{"compound": "Si-terminated Mo3Si(110) with an adlayer of CHC", "system": "1.35 nm² cell", "method": "RPBE//rev-vdW-DF2", "remark": "not checked against measurements", "mean formation energy per adsorbate at 0.7 per nm², against CH4(g) and H2(g) [eV]": 3.57, "mean formation energy per adsorbate at 3.0 per nm², against CH4(g) and H2(g) [eV]": 3.51, "mean formation energy per adsorbate at 4.4 per nm², against CH4(g) and H2(g) [eV]": 3.55, "mean formation energy per adsorbate at 5.9 per nm², against CH4(g) and H2(g) [eV]": 3.58}